monoclinic ScNbSe4 (space group #10) / DFT-r2SCAN (remark: doubtful: it includes the strain energy of another functional's geometry) / formation energy: -1.26 eV/atom